## Ba2O3Pb (Immm, no. 71)
the Bethe-Salpeter equation (on r2SCAN's bands) results
energy offset ΔE of the lowest optically bright exciton from the lowest singlet state: 0.000 meV